First-principles data

formula	symmetry	method	remark	result
Ga2S2Se	I4_1md	GGA-PBEsol	-	C44 21.63 GPa; highest Γ-point phonon frequency of the simulation cell 384.1 cm-1; νH 0.223; polycrystalline longitudinal elastic wave velocity vl 3.772 km s⁻¹; transverse acoustic velocity vT in polycrystalline form 2.251 km s⁻¹; Debye temperature (elastic) 256.0 K
Mo-Co compound MoCo2	Fd-3m	GGA-PBEsol	-	C44 148.3 GPa; largest atomic spin magnetic moment 0.533 μB; νH 0.282; polycrystalline longitudinal elastic wave velocity vl 6.689 km s⁻¹; transverse acoustic velocity vT in polycrystalline form 3.686 km s⁻¹; Debye temperature (elastic) 539.9 K
BaSrAuGa	R3m	PET-MAD-S 1.6 (machine-learned potential)	-	C44 0.46 GPa; νH 0.344; polycrystalline longitudinal elastic wave velocity vl 1.972 km s⁻¹; transverse acoustic velocity vT in polycrystalline form 0.963 km s⁻¹; Debye temperature (elastic) 95.94 K
Sr-Pt-Au compound Sr2PtAu3	R-3m	MACE-MPA-0 (machine-learned potential)	-	C44 23.71 GPa; νH 0.356; polycrystalline longitudinal elastic wave velocity vl 2.783 km s⁻¹; transverse acoustic velocity vT in polycrystalline form 1.316 km s⁻¹; Debye temperature (elastic) 156.3 K
V2CuC	R3m	PET-OMAD-S (machine-learned potential)	-	C44 65.46 GPa; νH 0.309; polycrystalline longitudinal elastic wave velocity vl 6.499 km s⁻¹; transverse acoustic velocity vT in polycrystalline form 3.417 km s⁻¹; Debye temperature (elastic) 510.4 K
ZnInAsSe	R3m	PET-OMAD-S (machine-learned potential)	-	C44 22.15 GPa; νH 0.299; polycrystalline longitudinal elastic wave velocity vl 4.092 km s⁻¹; transverse acoustic velocity vT in polycrystalline form 2.189 km s⁻¹; Debye temperature (elastic) 247.2 K
Ag2MgSiTe4	I-42m	SevenNet-l3i5 (machine-learned potential)	-	C44 13.42 GPa; νH 0.361; polycrystalline longitudinal elastic wave velocity vl 3.213 km s⁻¹; transverse acoustic velocity vT in polycrystalline form 1.498 km s⁻¹; Debye temperature (elastic) 157.9 K
V2CGe	R-3m	SevenNet-0 (machine-learned potential)	doubtful: the cell is unstable against strain in DFT	C44 47.44 GPa; νH 0.392; polycrystalline longitudinal elastic wave velocity vl 5.975 km s⁻¹; transverse acoustic velocity vT in polycrystalline form 2.519 km s⁻¹; Debye temperature (elastic) 370.3 K
In-Al-Bi compound InAl3Bi4	P3m1	r²SCAN	-	C44 17.99 GPa; νH 0.277; polycrystalline longitudinal elastic wave velocity vl 3.353 km s⁻¹; transverse acoustic velocity vT in polycrystalline form 1.861 km s⁻¹; Debye temperature (elastic) 190.9 K
BAlN2	R3m	PET-OMAD-S (machine-learned potential)	-	C44 116.7 GPa; νH 0.252; calculated Vickers hardness (empirical relation) 22.71 GPa; polycrystalline longitudinal elastic wave velocity vl 11.64 km s⁻¹; transverse acoustic velocity vT in polycrystalline form 6.701 km s⁻¹; Debye temperature (elastic) 1101 K
CdHgZn2S4	R3m	PET-MAD-S 1.6+D3(BJ) (machine-learned potential)	-	C44 16.02 GPa; νH 0.363; polycrystalline longitudinal elastic wave velocity vl 4.173 km s⁻¹; transverse acoustic velocity vT in polycrystalline form 1.935 km s⁻¹; Debye temperature (elastic) 231.0 K
KMgBiCl6	P312	PET-MAD-S 1.6 (machine-learned potential)	-	C44 7.89 GPa; νH 0.315; polycrystalline longitudinal elastic wave velocity vl 2.973 km s⁻¹; transverse acoustic velocity vT in polycrystalline form 1.545 km s⁻¹; Debye temperature (elastic) 165.1 K
sodium lithium calcium phosphide Na2Li2CaP2	R-3m	PET-MAD-S 1.6 (machine-learned potential)	-	C44 30.66 GPa; νH 0.172; polycrystalline longitudinal elastic wave velocity vl 6.388 km s⁻¹; transverse acoustic velocity vT in polycrystalline form 4.022 km s⁻¹; Debye temperature (elastic) 489.4 K
indium aluminum arsenide InAl2As3	I-4m2	PET-OMAD-S (machine-learned potential)	-	C44 39.85 GPa; νH 0.291; calculated Vickers hardness (empirical relation) 4.579 GPa; polycrystalline longitudinal elastic wave velocity vl 4.818 km s⁻¹; transverse acoustic velocity vT in polycrystalline form 2.614 km s⁻¹; Debye temperature (elastic) 298.8 K
YHAt2	P6_3/mmc	PET-MAD-S 1.6+D3(BJ) (machine-learned potential)	-	C44 9.30 GPa; νH 0.242
potassium scandium indium chloride K2ScInCl6	R-3	MACE-MPA-0 (machine-learned potential)	-	C44 6.50 GPa; highest Γ-point phonon frequency of the simulation cell 252.3 cm-1; νH 0.325; polycrystalline longitudinal elastic wave velocity vl 3.176 km s⁻¹; transverse acoustic velocity vT in polycrystalline form 1.618 km s⁻¹; Debye temperature (elastic) 169.4 K
Ba3Se2Te	P-3m1	PET-OMat-S+D3(BJ) (machine-learned potential)	-	C44 29.58 GPa; νH 0.262; polycrystalline longitudinal elastic wave velocity vl 3.511 km s⁻¹; transverse acoustic velocity vT in polycrystalline form 1.994 km s⁻¹; Debye temperature (elastic) 196.0 K
SrCd2PtPb	I4mm	MACE-MPA-0 (machine-learned potential)	-	C44 20.96 GPa; νH 0.342
Mg-Zr-Pt compound Mg2ZrPt3	P4/mmm	MACE-MPA-0 (machine-learned potential)	-	C44 73.42 GPa; νH 0.381; polycrystalline longitudinal elastic wave velocity vl 3.546 km s⁻¹; transverse acoustic velocity vT in polycrystalline form 1.554 km s⁻¹; Debye temperature (elastic) 203.5 K
Hf4AgN2S	P-6m2	PET-OMat-S (machine-learned potential)	-	C44 78.70 GPa; νH 0.280; polycrystalline longitudinal elastic wave velocity vl 4.624 km s⁻¹; transverse acoustic velocity vT in polycrystalline form 2.557 km s⁻¹; Debye temperature (elastic) 341.6 K
ZrTiGe2Te2	P4mm	HSE06	-	C44 73.33 GPa; νH 0.215; polycrystalline longitudinal elastic wave velocity vl 5.130 km s⁻¹; transverse acoustic velocity vT in polycrystalline form 3.090 km s⁻¹; Debye temperature (elastic) 373.2 K
hafnium oxide Hf2O	P-3m1	PET-OMAD-S (machine-learned potential)	-	C44 99.41 GPa; νH 0.274; polycrystalline longitudinal elastic wave velocity vl 4.536 km s⁻¹; transverse acoustic velocity vT in polycrystalline form 2.531 km s⁻¹; Debye temperature (elastic) 340.2 K
Sn3TeSe8	R-3m	HSE06+D3(BJ)	-	C44 12.87 GPa; νH 0.262
Ni-Cu-Ga compound Ni2CuGa	I-4m2	PET-OMat-S (machine-learned potential)	-	C44 81.24 GPa; νH 0.354; polycrystalline longitudinal elastic wave velocity vl 5.082 km s⁻¹; transverse acoustic velocity vT in polycrystalline form 2.418 km s⁻¹; Debye temperature (elastic) 356.3 K
Ta-W compound Ta3W	P4/mmm	PET-OMAD-S (machine-learned potential)	-	C44 35.28 GPa; νH 0.429; polycrystalline longitudinal elastic wave velocity vl 3.670 km s⁻¹; transverse acoustic velocity vT in polycrystalline form 1.292 km s⁻¹; Debye temperature (elastic) 169.8 K
ZnInGaS4	I-4	PET-OMAD-S (machine-learned potential)	-	C44 32.02 GPa; νH 0.258; polycrystalline longitudinal elastic wave velocity vl 4.227 km s⁻¹; transverse acoustic velocity vT in polycrystalline form 2.413 km s⁻¹; Debye temperature (elastic) 285.6 K
Co-Pt compound CoPt5	P4/mmm	MACE-MPA-0 (machine-learned potential)	-	C44 78.08 GPa; νH 0.371; polycrystalline longitudinal elastic wave velocity vl 4.297 km s⁻¹; transverse acoustic velocity vT in polycrystalline form 1.946 km s⁻¹; Debye temperature (elastic) 264.7 K
CuInSn	F-43m	r²SCAN	-	C44 24.82 GPa; νH 0.337; polycrystalline longitudinal elastic wave velocity vl 3.766 km s⁻¹; transverse acoustic velocity vT in polycrystalline form 1.869 km s⁻¹; Debye temperature (elastic) 225.2 K
indium gallium aluminum antimonide InGa2Al2Sb5	R3m	PET-OMat-S (machine-learned potential)	-	C44 22.15 GPa; νH 0.257; calculated Vickers hardness (empirical relation) 3.723 GPa; polycrystalline longitudinal elastic wave velocity vl 3.941 km s⁻¹; transverse acoustic velocity vT in polycrystalline form 2.253 km s⁻¹; Debye temperature (elastic) 236.4 K
tungsten silicide W3Si4	I4/mmm	PET-OMat-S (machine-learned potential)	-	C44 189.7 GPa; νH 0.218; polycrystalline longitudinal elastic wave velocity vl 6.163 km s⁻¹; transverse acoustic velocity vT in polycrystalline form 3.700 km s⁻¹; Debye temperature (elastic) 505.5 K
LiGeP2	I-42d	MACE-MPA-0 (machine-learned potential)	doubtful: the cell is unstable against strain in DFT	C44 23.43 GPa; νH 0.358; polycrystalline longitudinal elastic wave velocity vl 4.995 km s⁻¹; transverse acoustic velocity vT in polycrystalline form 2.352 km s⁻¹; Debye temperature (elastic) 284.1 K
InGaAlAs3	P3m1	PET-OMat-S (machine-learned potential)	-	C44 29.12 GPa; νH 0.258; calculated Vickers hardness (empirical relation) 4.927 GPa; polycrystalline longitudinal elastic wave velocity vl 4.607 km s⁻¹; transverse acoustic velocity vT in polycrystalline form 2.631 km s⁻¹; Debye temperature (elastic) 295.3 K